- P63mc MgTe(10-10) on P21/m PbTi3O7(001), fit 2: r2SCAN+rVV10 work of separation 0.712 J/m², shortest distance across 1.90 Å, interface dipole 1.11 eV